Formula & Symmetry & Case & Theory & Remark & Result \\
\hline
Pb$_{3}$Mg$_{2}$S$_{3}$Se$_{2}$ & R-3m & +2% biaxial strain in the (10-10) plane & GGA-PBEsol & without LO-TO splitting & highest phonon wavenumber at q = 0 (without LO–TO splitting) 292 1/cm \\
In3GaP3As & Pm & at 6 GPa & r²SCAN & - & volume 23.2 Å^3/atom \\
Zn$_{4}$Cd$_{4}$S$_{7}$Se & P3m1 & - & r²SCAN & - & reciprocal of the direction-averaged inverse hole effective mass 0.474 m₀ \\
nickel diphosphide & Pnnm & - & SCAN & - & N(E) within ~0.2 eV of E$_{F}$ 0.182 states/eV per atom \\
AlNbZr & P6$_{3}$/mmc & - & HSE & - & elastic stiffness constant C$_{33}$ 307.6 GPa; elastic stiffness constant C$_{44}$ 62.91 GPa; Poisson's ratio (Hill) 0.270; longitudinal wave speed c$_{L}$ in a polycrystal 6.168 km s⁻¹; v$_{t}$ (polycrystal) 3.460 km s⁻¹; θ$_{D}$ from the mean sound velocity 432.8 K \\
Cd3Zn2Se2Te3 & R3m & - & HSE & - & length of lattice vector a 4.402 Å; cell length c 53.99 Å; ρ$_{calc}$ 5.547 g/cc; average nearest-neighbor distance ⟨d$_{NN}$⟩ 2.640 Å; distance from selenium to the closest atom in its first coordination shell 2.469 Å; longest Se–X distance (X = first-shell neighbor) 2.683 Å \\
InSc$_{2}$N$_{3}$ & P-3m1 & +0.5% uniaxial strain along [0001] & GGA-PBEsol & - & volume 11.7 Å^3/atom \\
AlCuNiW & F-43m & - & DFT-LDA & - & N(E) within ~0.2 eV of E$_{F}$ 0.985 states/eV per atom; average Fermi velocity 2.756 10⁵ m/s \\
Cd2OTe & I-42d & +1.5% biaxial strain in the (001) plane & r²SCAN & - & volume 23.9 Å^3/atom \\
IrGe$_{2}$ & Pnnm & - & r2SCAN+rVV10 & - & volume 17.0 Å^3/atom \\
SrHgIn2Ge & I4mm & - & GGA-PBEsol & - & formation enthalpy -0.34 eV/atom \\
GaCuSeS & Cc & - & r²SCAN & - & average distance between Se and its 4 nearest neighbours 2.423 Å; average distance between S and its 4 nearest neighbours 2.294 Å \\